{"formula": "reaction 5 MoCl4(g) + 29/3 SiH3CH3(g) → Mo5Si3(s) + 20/3 SiHCl3(g) + 67/6 H2(g) + 29/3 CH3(g)", "xc": "RPBE//rev-vdW-DF2", "remark": "this method missed its lab check, putting depositions too far uphill", "reaction energy without zero-point or thermal corrections [eV]": 5.91, "reaction free energy at 200 °C with each gas at 1 bar [eV]": -2.19, "reaction free energy at 300 °C with each gas at 1 bar [eV]": -3.60, "reaction free energy at 400 °C with each gas at 1 bar [eV]": -5.03}
{"formula": "reaction Ir(hfac)(CO)2(g) + NH3(g) → Ir(s) + 2 CF3CHO(g) + HCN(g) + 2 CO(g) + 1/2 H2(g)", "case": "hfac: hexafluoroacetylacetonate", "xc": "RPBE//rev-vdW-DF2", "remark": "this method missed its lab check, putting depositions too far uphill", "reaction energy without zero-point or thermal corrections [eV]": 3.69, "reaction free energy at 200 °C with each gas at 1 bar [eV]": 0.49, "reaction free energy at 300 °C with each gas at 1 bar [eV]": -0.09, "reaction free energy at 400 °C with each gas at 1 bar [eV]": -0.67}
{"formula": "reaction MoH2Cp2(g) + 6 O3(g) → Mo(s) + 8 CO2(g) + 2 CO(g) + 6 H2(g)", "xc": "r2SCAN+rVV10//rev-vdW-DF2", "remark": "this method missed its lab check, putting depositions too far uphill", "reaction energy without zero-point or thermal corrections [eV]": -43.98, "reaction free energy at 200 °C with each gas at 1 bar [eV]": -50.36, "reaction free energy at 300 °C with each gas at 1 bar [eV]": -51.55, "reaction free energy at 400 °C with each gas at 1 bar [eV]": -52.73}
{"formula": "reaction Co(tmeda)Cl2(g) + 2 HCOOH(g) → Co(s) + CH3N(CH3)CHCHN(CH3)CH3(g) + 2 CO2(g) + 2 H2(g) + 2 HCl(g)", "case": "tmeda: tetramethylethylenediamine", "xc": "rev-vdW-DF2", "remark": "this method missed its lab check, putting depositions too far uphill", "reaction energy without zero-point or thermal corrections [eV]": 1.68, "reaction free energy at 200 °C with each gas at 1 bar [eV]": -1.42, "reaction free energy at 300 °C with each gas at 1 bar [eV]": -1.93, "reaction free energy at 400 °C with each gas at 1 bar [eV]": -2.44}